With r2SCAN+D3(BJ), we obtain for orthorhombic Zn3STe2 in Cmc2_1 (remark: doubtful: it includes the strain energy of another functional's geometry) a formation energy of -0.67 eV atom⁻¹.

With DFT-HSE06, we obtain for orthorhombic Ba3SrAsBiO in Imm2 a formation energy of -1.66 eV atom⁻¹.

With DFT-HSE06, we obtain for monoclinic TaNb2Os3Rh6 in C2/m a formation energy of -0.52 eV atom⁻¹.

Calculations on rhombohedral HfPt2Te6 in R-3 with vdW-DF3-opt2 (remark: doubtful: it relaxed to a cell whose proportions differ from the given one's by over 8%) yield a formation energy of -0.38 eV atom⁻¹.